Computed values

With r²SCAN+rVV10, we obtain for Zn4Te3Se(100) (P-43m, No. 215) a surface energy of 0.58 J/m².
Calculations on Ce2Te3(301) (Pnma, No. 62) with DFT-r2SCAN yield a surface energy of 0.51 J/m².
With r²SCAN+rVV10, we obtain for YbNiBi(310) (F-43m, No. 216) a surface energy of 1.31 J/m².
Calculations on B2 YZn(111) (Pm-3m, No. 221) with DFT-r2SCAN yield a surface energy of 1.29 J/m².
Calculations on the (110) surface of PuSb3 (C2/m) with DFT-r2SCAN yield a surface energy of 0.33 J/m².
Calculations on the (100) surface of Ga8As7P (F-43m) with DFT-r2SCAN yield a surface energy of 1.00 J/m².
With DFT-PBEsol, we obtain for C14 Ti2Ni3Si(11-20) (spin polarization neglected) a surface energy of 2.53 J/m².
Calculations on La3AuO(120) (Pnma, No. 62) with DFT-r2SCAN yield a surface energy of 0.87 J/m².